First-principles data

Hf6RuN (space group P-1)
functional: r2SCAN meta-GGA
maximum ρλ over the transport axes: 34.8 ×10⁻¹⁶ Ω m²

Mg2Pd4Pt3 (space group #12)
functional: r2SCAN meta-GGA
maximum ρλ over the transport axes: 20.8 ×10⁻¹⁶ Ω m²